First-principles data

| formula | space group | system | method | remark | result |
|---|---|---|---|---|---|
| Nb | Im-3m, cubic | B_{i} defect, under 1 bar each of B2H6 and H2, if no compound forms | PBEsol on rescaled r2SCAN geometries | the same calculation in r2SCAN missed its lab check on heats of solution; beyond the dilute limit, so only a formal value | log10 of the solubility in B atoms per host atom (100 °C) 5.3; log10 of the solubility in B atoms per host atom (400 °C) 5.4; log10 of the solubility in B atoms per host atom (800 °C) 5.6 |
| AlSc | Pm-3m, cubic | B_{i} defect, under 1 bar each of B2H6 and H2, if no compound forms | r2SCAN+rVV10 on rescaled r2SCAN geometries | not checked against measurements | log10 of the solubility in B atoms per host atom (100 °C) -5.9 |